First-principles data

- Ga3P2As [Imm2]: PBE longest P bond length in the first coordination shell 2.397 Å